DFT results

H2O impurity (one molecule, intact or as two OH) in amorphous InGaZnO4 from a 270 K/ps quench, at a site beside a void where it rests at charge 0 as two hydroxyls, with O bonded to Ga at 1.88 Å, In at 2.14 Å, and O bonded to Ga at 1.90 Å, In at 2.24 Å | HSE06 (relaxed in HSE06) (remark: a learned potential made the glass; not checked against measurements, and a related check on crystals missed; one site in one model; includes a lasting rearrangement of the glass) | relative energy of the two-OH form (intact molecule taken as zero) -0.44 eV